HSE06 run on Gd₂CN₂O₂ in P3̄m1, -0.75% biaxial strain in the (0001) plane finished: max. atomic spin moment m_s = 6.920 Bohr magnetons
HSE06 run on Cs₃OsS₄ in I4/mmm finished: max. atomic spin moment m_s = 0.805 Bohr magnetons
HSE06 run on NiAlAsSe in R3m, on the lattice of ZnAlAsSe finished: max. atomic spin moment m_s = 1.250 Bohr magnetons
PBE run on Mn₂RhCoAs₂ in Pm finished: max. atomic spin moment m_s = 3.420 Bohr magnetons
PBEsol run on Sc₂MnTiO₆ in R3 finished: max. atomic spin moment m_s = 4.185 Bohr magnetons
HSE06 run on InCoI₃ in C2/m finished: max. atomic spin moment m_s = 2.564 Bohr magnetons
PBEsol run on CoMnVS₄ in Cm, spins 120° spiral finished: max. atomic spin moment m_s = 1.044 Bohr magnetons, energy difference ΔE with respect to the FM-initialised solution = 49.56 meV per Mn atom, mean density of states in a window of roughly ±0.4 eV centred on E_F = 0.615 states/eV per atom
M06-SX run on LiP₂VS₆ in P2/c (remark: not the ground state) finished: max. atomic spin moment m_s = 1.973 Bohr magnetons
HSE06 run on rutile VO₂ in P4₂/mnm finished: max. atomic spin moment m_s = 1.020 Bohr magnetons
mTASK run on RbFeGaF₆ in P312 finished: max. atomic spin moment m_s = 3.824 Bohr magnetons
LDA run on Mg₃MnO₄ in Pmmm, +1.6% biaxial strain in the (010) plane, other dimensions held finished: max. atomic spin moment m_s = 4.081 Bohr magnetons, magneto-crystalline anisotropy energy per atom (positive values indicate an easy axis) = 0.009 meV atom⁻¹, E_MCA/V (easy axis positive) = 0.151 MJ/m³, M_orb for the most magnetic atomic species = 0.003 Bohr magnetons, energy difference ΔE with respect to the unstrained lattice = 5.705 meV atom⁻¹, half-trace of the in-plane stress tensor (compression negative) = 5.867 GPa
TM run on Cd₄MnSe₄Te in I4̄ finished: max. atomic spin moment m_s = 4.332 Bohr magnetons